{"compound": "α-cristobalite SiO2(101) slab terminated by 2.4 Me3SiO and 2.4 OH groups per nm² of surface", "system": "O atom (in a molecule with no bond to the surface; bonded to C; accepting 2 H bonds from O) of intact adsorbed acetylacetone (enol), coverage 0.61 per nm²", "method": "r2SCAN+rVV10", "remark": "one of several forms of this termination; at best metastable, as a reacted form is lower", "interatomic distance between bonded O and C atoms [Å]": 1.27, "min. accepted H-bond length (H···A, donor O) [Å]": 1.52, "height above the topmost non-hydrogen atom of the adsorbate-free surface [Å]": -0.9}